A Si-on-N antisite defect paired with a N-site vacancy in beta-trisilicon tetranitride (space group P6_3/m, no. 176) (q = +1, point group C1) was studied in HSE06 at r²SCAN's lattice, where its length of the defect's Si-N bond equals 1.942 Å.